| formula | system | method | remark | IR intensity per cell with the field normal to the surface [km/mol] |
|---|---|---|---|---|
| α-cristobalite SiO2(101) with 4.9 single silanols per nm² | band of the bend of OH bonded to C and Hf (mixed with the wag of CH2 bonded to C and O; twist of CH2 bonded to C and O; the higher in wavenumber of 2 such; one mode per cell) at the reacting site after the step O-HfCl3* + glycol → O-HfCl2(OCH2CH2OH)* + HCl (earlier: HfCl4 binds at O-H and loses Cl as HCl), 1.6 nm² cell | DFT (PBEsol) | not checked against measurements; another conformer than in r2SCAN+rVV10; the product may have lower forms | 10 |